PdGe (space group P2_13, cubic), at 10 GPa by HSE12s → lowest optical phonon at the zone centre (negative if imaginary) 63.17 cm⁻¹
Heusler MnCo2Ge, +1.6% uniaxial strain along [111] by HSE06 → lowest optical phonon at the zone centre (negative if imaginary) 195.4 cm⁻¹
Zr3Nb3Ir2 (space group Pmm2, orthorhombic) by SevenNet-0 (machine-learned potential) → lowest optical phonon at the zone centre (negative if imaginary) 69.00 cm⁻¹
YSi2 (space group P6/mmm, hexagonal) by MACE-MPA-0 (machine-learned potential) → lowest optical phonon at the zone centre (negative if imaginary) 111.1 cm⁻¹
V2Ni2GeSi (space group P4mm, tetragonal) by MACE-MPA-0 (machine-learned potential) → lowest optical phonon at the zone centre (negative if imaginary) 112.0 cm⁻¹
Ba2MgH6 (space group Fm-3m) by r2SCAN+D3(BJ) → lowest optical phonon at the zone centre (negative if imaginary) 98.09 cm⁻¹, mean electronic relative permittivity 4.261, long-wavelength refractive index (mean over directions) 2.064, birefringence (extraordinary less ordinary index) 0.000
MgCu2SnOSe3 (space group Cm, monoclinic) by PBEsol → lowest optical phonon at the zone centre (negative if imaginary) 51.76 cm⁻¹
Zn5S3SeTe (space group R3m) by r2SCAN → lowest optical phonon at the zone centre (negative if imaginary) 37.00 cm⁻¹
Ag2CdGeTe2Se2 (space group C2), -1.5% biaxial strain in the (100) plane by PBEsol → lowest optical phonon at the zone centre (negative if imaginary) 26.78 cm⁻¹
BaZn2GaSi (space group I4mm, tetragonal) by PET-OMat-S (machine-learned potential) → lowest optical phonon at the zone centre (negative if imaginary) 70.03 cm⁻¹
ordered Sn0.5Ge1.5C (space group P3m1, trigonal), at 5 GPa by PET-MAD-S 1.6 (machine-learned potential) → lowest optical phonon at the zone centre (negative if imaginary) 81.72 cm⁻¹
CuAlSe2 (space group P6_3/mmc, hexagonal) by PBEsol → lowest optical phonon at the zone centre (negative if imaginary) 10.64 cm⁻¹
ordered MgSe0.5Te0.5 (space group P3m1, trigonal) by vdW-DF3-opt2 → lowest optical phonon at the zone centre (negative if imaginary) 45.93 cm⁻¹
SrMgC4 (space group Cmmm, orthorhombic) by PET-MAD-S 1.6 (machine-learned potential) → lowest optical phonon at the zone centre (negative if imaginary) -153.9 cm⁻¹
stannite BeCu2SnSe4 by PBEsol → lowest optical phonon at the zone centre (negative if imaginary) 62.41 cm⁻¹
Cd2Sn2PAs3 (space group C2, monoclinic) by PET-OMat-S+D3(BJ) (machine-learned potential) → lowest optical phonon at the zone centre (negative if imaginary) 38.28 cm⁻¹
L12 Pt3Sn, +2% biaxial strain in the (001) plane, other dimensions held by r2SCAN → lowest optical phonon at the zone centre (negative if imaginary) 69.34 cm⁻¹
V3B4 (space group Immm, orthorhombic), -2% uniaxial strain along [100] by PBEsol → lowest optical phonon at the zone centre (negative if imaginary) 255.9 cm⁻¹
MoPt2Au2 (space group P-3m1, trigonal) by r2SCAN → lowest optical phonon at the zone centre (negative if imaginary) 26.15 cm⁻¹
Au2SnS3 (space group Cc, monoclinic) by PBEsol → lowest optical phonon at the zone centre (negative if imaginary) 26.05 cm⁻¹
Ba3B2Sn3O12 (space group P-62m, hexagonal), on the lattice of Ba3B2Ti3O12 by r2SCAN → lowest optical phonon at the zone centre (negative if imaginary) 50.03 cm⁻¹, mean electronic relative permittivity 3.505, long-wavelength refractive index (mean over directions) 1.872, birefringence (extraordinary less ordinary index) -0.022
MgLa2SiO6 (space group R-3, rhombohedral) by PBEsol → lowest optical phonon at the zone centre (negative if imaginary) 38.28 cm⁻¹, mean electronic relative permittivity 4.704, long-wavelength refractive index (mean over directions) 2.169, birefringence (extraordinary less ordinary index) -0.022
TlSbTeO6 (space group P312, trigonal) by PBEsol → lowest optical phonon at the zone centre (negative if imaginary) 46.19 cm⁻¹, mean electronic relative permittivity 3.930, long-wavelength refractive index (mean over directions) 1.982
Li2TiSe3 (space group Imm2, orthorhombic) by PBEsol → lowest optical phonon at the zone centre (negative if imaginary) 51.59 cm⁻¹, mean electronic relative permittivity 5.699, long-wavelength refractive index (mean over directions) 2.387